Q: What does optB88-vdW give for LuBiO₂I₂ (space group P4mm, no. 99)?
A: The hole effective mass mh* harmonically averaged over directions is 0.682 m_0, the shear modulus (VRH average) is 21.38 GPa, the Hill-averaged Young's modulus is 53.30 GPa, the c11 is 113.5 GPa and the c12 is 34.83 GPa.

Q: What does HSE06 give for Ga₄NSbPAs (space group I-4, no. 82)?
A: The hole effective mass mh* harmonically averaged over directions is 0.577 m_0 and the mixing enthalpy with respect to I-42m Ga₄NP₂As and I-42m Ga₄NSb₂As is 13.82 meV/atom.